RhZr3 in #223
functional: r2SCAN
theoretical density: 7.850 g/cc
mean NN distance: 2.791 Å
unit-cell edge length a: 5.421 Å
mean distance between the zirconium site and the 14 closest atoms: 3.150 Å
lab value: RhZr3 (amorphous): density = 7.56 g/cm³ (melt-spun metallic glass, nominal composition)

ErInCu4 in F-43m
functional: HSE06
remark: doubtful: the run may have ended in a false, metastable or unconverged electronic or spin state
density of states within about 0.2 eV of the Fermi energy: 1.055 states/eV per atom
spin polarization P close to the Fermi level: -84.91 %
maximum spin magnetic moment on a single atom: 0.664 μB

Zn2LaCu in F-43m
functional: MACE-MPA-0 (machine-learned potential)
second-order elastic constant C11: 86.96 GPa
second-order elastic constant C12: 46.12 GPa
second-order elastic constant C44: -13.75 GPa

PbSn2ZnS4 in Cm
functional: HSEsol
polycrystalline transverse sound velocity: 1.823 km s⁻¹
Θ_D (elastic): 208.5 K